DFT results

| Crystal | Space group | Theory | Remark | Heat of formation [eV atom⁻¹] |
|---|---|---|---|---|
| Hg2MnTcF12 | C2/m | LDA | doubtful: it includes the strain energy of another functional's geometry | -2.15 |